Computed values

## C7H11NO4S (P-1, no. 2)
r²SCAN+rVV10 shifted to the HSE06 gap results
RI at 589 nm (vibration direction 36° from b): 1.57
real part of the refractive index at 589 nm with the electric field 41° off the a axis: 1.80
589 nm refractive index for polarization 36° off the c-axis: 1.84

## SrBiNpO6 (P-31c, no. 163)
r²SCAN shifted to the HSE06 gap + spin-orbit coupling results
RI at 589 nm (polarization ⊥ c): 2.40
index of refraction for c-polarized light (589 nm): 2.04

## MgHfNi2Bi2 (I-42d, no. 122)
r²SCAN shifted to the HSE06 gap + spin-orbit coupling results
RI at 589 nm (polarization ⊥ c): 4.44
index of refraction for c-polarized light (589 nm): 4.28

## AcCoSbO6 (C2, no. 5)
r²SCAN+U shifted to the HSE06 gap results
589 nm refractive index for polarization 24° off the c-axis: 2.16
real part of the refractive index at 589 nm with the electric field 25° off the a axis: 2.28
refractive index n along [010] at λ = 589 nm: 2.30

## ZnMo2O7 (P21, no. 4)
r²SCAN shifted to the HSE06 gap results
589 nm refractive index for polarization 3° off the c-axis: 1.87
refractive index n along [010] at λ = 589 nm: 1.93
refractive index at 589 nm nearly normal to the bc plane: 1.96

## SrLa2SnN4 (Cmcm, no. 63)
r²SCAN shifted to the HSE06 gap results
refractive index n_a at 589 nm: 2.92
refractive index n along [010] at λ = 589 nm: 2.85
index of refraction for c-polarized light (589 nm): 2.79

## 8H perovskite NaBa4Ru3O12
r²SCAN shifted to the HSE06 gap results
RI at 589 nm (polarization ⊥ c): 2.67
index of refraction for c-polarized light (589 nm): 2.90

## zinc metagermanate (C2/c, no. 15)
r²SCAN shifted to the HSE06 gap results
real part of the refractive index at 589 nm with the electric field 33° off the a axis: 1.87
refractive index n along [010] at λ = 589 nm: 1.88
589 nm refractive index for polarization 46° off the c-axis: 1.90

## Cu2O(AsO4) (Pc, no. 7)
r²SCAN shifted to the HSE06 gap results
refractive index n along [010] at λ = 589 nm: 2.38
589 nm index of refraction with vibration direction nearly normal to (001): 2.99
real part of the refractive index at 589 nm with the electric field 5° off the a axis: 3.12

## Rb2Pb2Te2Se (C2/m, no. 12)
r²SCAN shifted to the HSE06 gap + spin-orbit coupling results
589 nm index of refraction with vibration direction nearly normal to (001): 2.49
refractive index n along [010] at λ = 589 nm: 2.90
real part of the refractive index at 589 nm with the electric field 8° off the a axis: 2.97

## NpOBr2 (Cm, no. 8)
r²SCAN+rVV10 shifted to the HSE06 gap results
refractive index along c* at a wavelength of 589 nm: 2.23
refractive index n along [010] at λ = 589 nm: 2.28
refractive index n_a at 589 nm: 2.54

## Rb3K2ReO6 (C2/m)
r²SCAN shifted to the HSE06 gap results
refractive index n along [010] at λ = 589 nm: 1.99
real part of the refractive index at 589 nm with the electric field 4° off the a axis: 1.99
589 nm index of refraction with vibration direction nearly normal to (001): 2.03